A neutral V(Ag) center in In2AgMg9 in P4/mmm (48-site supercell) was studied in r²SCAN, where its density of states within about 0.4 eV of the Fermi level equals 0.387 states/eV per atom.
Within r²SCAN, the (10-10) surface of Cr3V3Ge2 in R32 (9.4 Å thin film) is found to have a work function of 4.22 eV.
Au4ZrSc5 in P4/mmm was studied in HISS, where its computed band gap equals 0.00 eV.
A Ru(Ir) center (4-fold site) in Ir3MgSr2Sb4 in C222 (substitution level 1/9) was studied in mBEEF, where its density of states within about 0.4 eV of the Fermi level equals 0.528 states/eV per atom.
Within mBEEF, a Bi(Te) center (site 1 of 3) in CdMg2Te3 in Cc (substitution level 1/18) (remark: doubtful: it includes the strain energy of another functional's geometry) is found to have a substitution energy of 2.63 eV.
Within r²SCAN, an In(Cr) center (site 2 of 2) in CrTiN2 in P-3m1 (substitution level 1/12) (remark: not the ground state) is found to have a density of states within about 0.4 eV of the Fermi level of 0.257 states/eV per atom, a spin polarisation near the Fermi level of -11.86 %, a net spin moment of the cell of 29 μB and a largest spin moment on one atom of 2.664 μB.
Within PBEsol+D3(BJ), the (11-20) surface of ordered Cd0.5Hg0.5S0.25Te0.75 in R3m (4.5 Å thin film) (remark: doubtful: it includes the strain energy of another functional's geometry) is found to have a surface energy of 0.44 J/m².
Within PET-OMat-S (machine-learned potential), ordered TaW0.5Mo2.5 in Fmmm is found to have a volume of 16.4 Å³ per atom.
Within r²SCAN, the (0 1 0) surface of Sn4NiPd in P2_1/c (3.5 Å thin film) is found to have a surface energy of 0.77 J/m².
A Si(O) center in rhombohedral CuScO2 (substitution level 1/14) was studied in r²SCAN+D3(BJ)-ATM, where its substitution energy equals 7.64 eV.
A neutral V(Li) center (site 1 of 2) in ScYLi2Se4 in P2/m (32-atom cell, chemical potentials of the pure elements) was studied in r²SCAN+D3(BJ), where its formation energy equals 3.26 eV.
Fr4K2I3Cl3 in P-3m1 was studied in GGA-PBEsol, where its volume equals 45.4 Å³ per atom.
Within WC, a neutral V(Sr) center in PdSrF6 in R-3 (32-site supercell) is found to have a net spin moment of the cell of 2 μB and a largest spin moment on one atom of 0.248 μB.
Within HSE12s, the (0 1 0) surface of Zn5Co2La in Immm (10.8 Å thin film) is found to have a work function of 3.80 eV.
Fe substituting for Ni (4-fold site) in Ca2Ni3ZnSi4 in C222 (1 in 9) was studied in MACE-MPA-0 (machine-learned potential), where its substitution energy equals 0.66 eV.
Within GGA-PBEsol, Mg3PtPd in Cmcm is found to have a formation energy of -0.63 eV per atom.
ordered BaTe0.5Se0.5 in P4/mmm was studied in HSE06, where its density equals 5.773 g/cm³, its mean distance to the nearest neighbour equals 3.556 Å, its mean distance from Te to its 8 nearest neighbours equals 3.556 Å and its mean distance from Se to its 8 nearest neighbours equals 3.556 Å.
Within r²SCAN, the (11-20) surface of NiCo2Ru in P-6m2 (6.4 Å thin film) is found to have a surface energy of 2.41 J/m².
Within GGA-PBEsol, the (110) surface of W4Mo3 in C2/m (8.6 Å film) is found to have a surface energy of 3.70 J/m².
Within HSE06, a neutral v(Co) center in ZnCo2V2 in P4/mbm (30-site supercell) is found to have a density of states within about 0.4 eV of the Fermi level of 0.427 states/eV per atom.
Within GGA-PBEsol, Pd2GeSi in P4mm is found to have a bulk modulus of 158 GPa.
Cu substituting for Zn (next to 1 S and 3 Se) in MgZnSSe in Cm (1 in 8) was studied in LDA (remark: doubtful: the moment doesn't fit the electron count, so bands are partly filled on this k-mesh), where its computed widest gap near the Fermi level equals 1.536 eV and its computed gap between filled and empty levels equals 0.000 eV.
Within GAM, a slab cut parallel to the (100) plane of SrSiAs2O8 (around 12 Å in thickness, indices relative to the ordered structure's axes) is found to have a work function of 7.15 eV.
A neutral O(i) center in Sn4AgPt2 in R-3m (28-site supercell) was studied in HSE06, where its density of states within about 0.4 eV of the Fermi level equals 0.263 states/eV per atom.
Within optB88-vdW, a Sb(Sn) center in SnGe11 in Cm (substitution level 1/4) (remark: doubtful: it includes the strain energy of another functional's geometry) is found to have a substitution energy of 0.35 eV.
Within GGA-PBEsol, TiCoAgAl in P4mm is found to have a formation energy of -0.31 eV per atom.
The (1 1 0) surface of half-Heusler RuZrSb (15.5 Å thin film) was studied in r²SCAN+SOC, where its density of states within about 0.2 eV of the Fermi level equals 1.031 states/eV per atom.
Rh3MnSc2 in P-3m1 was studied in PET-OMat-S (machine-learned potential), where its volume equals 15.9 Å³ per atom.
The (11-20) surface of AuCu5Sn6 in R-3 (3.6 Å film) was studied in r²SCAN, where its density of states within about 0.2 eV of the Fermi level equals 0.561 states/eV per atom.
The (11-20) surface of PdIr2Cr in R-3m (6.7 Å thin film) was studied in HSE06, where its density of states within about 0.2 eV of the Fermi level equals 0.766 states/eV per atom.
The (1 0 0) surface of Pd2La2Te in P4/mbm (3.9 Å thin film) was studied in GGA-PBEsol, where its work function equals 3.54 eV.
Al4NiYGe2 in R-3m was studied in SevenNet-0 (machine-learned potential), where its volume equals 18.8 Å³ per atom.